Computed values

Compound; Space group; Case; Theory; Remark; Result
beta-silicon carbide; -; Gd_{Si}; r²SCAN with HSE06 band edges; "such peaks were too low in GaN; this method missed its lab check on levels"; free-to-bound emission peak (radiative hole capture, initial q = -1) 0.80 eV
diamond (carbon); -; F_{C}; r²SCAN with HSE06 band edges; such peaks were too low in GaN; free-to-bound emission peak (radiative hole capture, initial q = -1) 3.60 eV
rhombohedral indium gallium zinc oxide; No. 160; S_{O}, substitutional site 3a, first coordination shell 1 × Ga and 3 × Zn, average site-to-neighbour distance 1.98 Å; r²SCAN with HSE06 band edges; such peaks were too low in GaN; vertical emission energy for radiative electron capture by the +1 state 1.61 eV
alpha-aluminum oxide; -; Li_{Al}; r²SCAN with HSE06 band edges + a polaron self-interaction correction; such peaks were too low in GaN; vertical emission energy for radiative electron capture by the -1 state 4.27 eV